When Np1 Si3 (P4/mmm) is calculated with GGA-PBEsol, the bulk modulus is 126 GPa.
We ran GGA-PBEsol on Co1 Pt1 Si2 Ti2 (R3m) and found that its bulk modulus is 163 GPa.